| formula | space group | theory | remark | excess enthalpy over a mechanical mixture of Fd-3m ZnGa2O4 and Fd-3m CaGa2O4 [meV/atom] |
|---|---|---|---|---|
| cubic CaZnGa4O8 | F-43m | PBE0 | doubtful: it includes the strain energy of another functional's geometry | 15.58 |